DFT results

At the r²SCAN level, Pd₉Rb₃Ge₄Si₂ in Imma, #74 shows a V/N of 19.1 Å3/atom.